Simulation summary

aluminum(III) oxide, aluminum recoil atom, corundum, CN = 6 (O), 190 atoms, 0 K, one run with E_PKA = 39.1 eV, direction [0.57 0.43 -1 -0.31], 3° off a PKA-to-ligand vector, impact parameter b = 0.1 Å to O 1.9 Å ahead | r2SCAN molecular dynamics | final N_vac(Al): 0.00 | final N_vac(O): 1 | number of surviving interstitials, off-site atoms and antisites: 2 | like-atom replacement count: 0.00 | final displacement of the primary knock-on atom: 0.1 angstrom
AlN [P63mc], recoiling N atom, wurtzite structure, bonded to 4 Al, 192-atom cell at 0 K, kicked about 3° off the line of one of its bonds, away from that neighbour, 68° from pointing at a bonded neighbour, 106° from the c axis, on a line that passes 1.4 Å from the N atom 4.1 Å ahead, one trajectory after a recoil of 22.6 eV | r2SCAN molecular dynamics | final N_vac(Al): 0.00 | final N_vac(N): 1 | number of surviving interstitials, off-site atoms and antisites: 2 | like-atom replacement count: 0.00 | final displacement of the primary knock-on atom: 4.7 angstrom